Calculated properties

Task: estimate the a collision-limit estimate on CCSD(T)//PBE0-D3(BJ) result for the gas-phase reaction ZrH4 → ZrH3 + H (remark: not checked against measurements).
Answer: log₁₀ of the upper-bound high-pressure-limit rate coefficient in s⁻¹ at 200 °C -16.6, log₁₀ of the upper-bound high-pressure-limit rate coefficient in s⁻¹ at 300 °C -10.7 and log₁₀ of the upper-bound high-pressure-limit rate coefficient in s⁻¹ at 400 °C -6.6

Task: estimate the a collision-limit estimate on PBE0-D3(BJ) result for the gas-phase reaction SnH3(NMe2) → SnH3 + NMe2 (remark: not checked against measurements).
Answer: log₁₀ of the upper-bound high-pressure-limit rate coefficient in s⁻¹ at 200 °C -7.5, log₁₀ of the upper-bound high-pressure-limit rate coefficient in s⁻¹ at 300 °C -3.0 and log₁₀ of the upper-bound high-pressure-limit rate coefficient in s⁻¹ at 400 °C 0.1

Task: estimate the a collision-limit estimate on ωB97M(2)//PBE0-D3(BJ) result for the gas-phase reaction AlMe3(PH3) → AlMe3 + PH3 (remark: not checked against measurements; at the collision or kT/h limit).
Answer: log₁₀ of the upper-bound high-pressure-limit rate coefficient in s⁻¹ at 200 °C 13.0 and log₁₀ of the upper-bound high-pressure-limit rate coefficient in s⁻¹ at 300 °C 13.1

Q: What does a collision-limit estimate on ωB97M-V//PBE0-D3(BJ) give for the gas-phase reaction ZnH(SiMe3) → ZnH + SiMe3 (remark: not checked against measurements)?
A: The log₁₀ of the upper-bound high-pressure-limit rate coefficient in s⁻¹ at 200 °C is -13.6, the log₁₀ of the upper-bound high-pressure-limit rate coefficient in s⁻¹ at 300 °C is -8.2 and the log₁₀ of the upper-bound high-pressure-limit rate coefficient in s⁻¹ at 400 °C is -4.4.

Q: What does a collision-limit estimate on ωB97M(2)//PBE0-D3(BJ) give for the gas-phase reaction ScCp2Et → ScCp2 + Et (remark: not checked against measurements)?
A: The log₁₀ of the upper-bound high-pressure-limit rate coefficient in s⁻¹ at 200 °C is -8.0, the log₁₀ of the upper-bound high-pressure-limit rate coefficient in s⁻¹ at 300 °C is -3.2 and the log₁₀ of the upper-bound high-pressure-limit rate coefficient in s⁻¹ at 400 °C is 0.3.

Q: What does a collision-limit estimate on ωB97M(2)//PBE0-D3(BJ) give for the gas-phase reaction BMe2(OSiH3) → BMe(OSiH3) + Me (remark: not checked against measurements)?
A: The log₁₀ of the upper-bound high-pressure-limit rate coefficient in s⁻¹ at 200 °C is -29.2, the log₁₀ of the upper-bound high-pressure-limit rate coefficient in s⁻¹ at 300 °C is -20.9 and the log₁₀ of the upper-bound high-pressure-limit rate coefficient in s⁻¹ at 400 °C is -15.1.

Q: What does a collision-limit estimate on PBE0-D3(BJ) give for the gas-phase reaction GeMe2(OMe)2 → GeMe(OMe)2 + Me (remark: not checked against measurements)?
A: The log₁₀ of the upper-bound high-pressure-limit rate coefficient in s⁻¹ at 200 °C is -17.2, the log₁₀ of the upper-bound high-pressure-limit rate coefficient in s⁻¹ at 300 °C is -10.9 and the log₁₀ of the upper-bound high-pressure-limit rate coefficient in s⁻¹ at 400 °C is -6.5.

Q: What does a collision-limit estimate on ωB97M(2)//PBE0-D3(BJ) give for the gas-phase reaction HfPhCl3 → HfCl3 + Ph (remark: not checked against measurements)?
A: The log₁₀ of the upper-bound high-pressure-limit rate coefficient in s⁻¹ at 200 °C is -22.5, the log₁₀ of the upper-bound high-pressure-limit rate coefficient in s⁻¹ at 300 °C is -15.3 and the log₁₀ of the upper-bound high-pressure-limit rate coefficient in s⁻¹ at 400 °C is -10.3.

Task: estimate the a collision-limit estimate on CCSD(T)//PBE0-D3(BJ) result for the gas-phase reaction GeMe3(CH2tBu) → GeMe3 + CH2tBu (remark: not checked against measurements).
Answer: log₁₀ of the upper-bound high-pressure-limit rate coefficient in s⁻¹ at 200 °C -16.0, log₁₀ of the upper-bound high-pressure-limit rate coefficient in s⁻¹ at 300 °C -9.6 and log₁₀ of the upper-bound high-pressure-limit rate coefficient in s⁻¹ at 400 °C -5.2

Q: What does a collision-limit estimate on r²SCAN-D4//PBE0-D3(BJ) give for the gas-phase reaction AsH2(tBu) → AsH(tBu) + H (remark: not checked against measurements)?
A: The log₁₀ of the upper-bound high-pressure-limit rate coefficient in s⁻¹ at 200 °C is -16.4, the log₁₀ of the upper-bound high-pressure-limit rate coefficient in s⁻¹ at 300 °C is -10.6 and the log₁₀ of the upper-bound high-pressure-limit rate coefficient in s⁻¹ at 400 °C is -6.5.

Q: What does a collision-limit estimate on r²SCAN-D4//PBE0-D3(BJ) give for the gas-phase reaction LaCl3(NHMe2) → LaCl3 + HNMe2 (remark: not checked against measurements)?
A: The log₁₀ of the upper-bound high-pressure-limit rate coefficient in s⁻¹ at 200 °C is 4.2, the log₁₀ of the upper-bound high-pressure-limit rate coefficient in s⁻¹ at 300 °C is 6.7 and the log₁₀ of the upper-bound high-pressure-limit rate coefficient in s⁻¹ at 400 °C is 8.4.

Q: What does a collision-limit estimate on r²SCAN-D4//PBE0-D3(BJ) give for the gas-phase reaction SbH2(SiH3) → SbH2 + SiH3 (remark: not checked against measurements)?
A: The log₁₀ of the upper-bound high-pressure-limit rate coefficient in s⁻¹ at 200 °C is -7.7, the log₁₀ of the upper-bound high-pressure-limit rate coefficient in s⁻¹ at 300 °C is -3.4 and the log₁₀ of the upper-bound high-pressure-limit rate coefficient in s⁻¹ at 400 °C is -0.3.